DFT results

Ni4Al3In5 [P-43m] / r2SCAN meta-GGA / ω_max(Γ) of the simulation cell 247.5 cm-1 / mixing energy relative to NiIn2 and NiAl2 in the Fm-3m structure 60.64 meV per atom
hexagonal close-packed rhenium / DFT (PBEsol) / bulk modulus K 401 GPa; vs expt.: bulk modulus = 372 GPa (hcp)